Formula  Space group  System  Functional  Remark  Result
MgO  Fm-3m  Cr migration by the interstitial mechanism, path: the lowest for long-range travel, charge +1  r²SCAN  the supercell may bias an open shell's anisotropy; not checked against measurements  lowest eigenvalue of the saddle-point elastic dipole tensor relative to the orientation-averaged ground state (positive for lattice expansion) -17.1 eV; intermediate principal component of the activation elastic dipole, saddle point minus orientation-averaged ground state (positive if it expands the crystal) 6.2 eV; max. principal value of the migration dipole tensor, transition state minus orientational average of the ground state (> 0 for expansion) 12.2 eV
zinc-blende GaP  F-43m  Ir on Ga's site, in its lowest form at each charge  DD-r2SCAN  the spin is unsure; not checked against measurements  (0/-) defect level above the top of the valence band 1.09 eV; pressure dependence of the (0/-1) level above E<sub>V</sub>, d(E<sub>T</sub> − E<sub>V</sub>)/dP 13 meV/GPa; pressure dependence of the (0/-1) level depth below E<sub>C</sub>, d(E<sub>C</sub> − E<sub>T</sub>)/dP -31 meV/GPa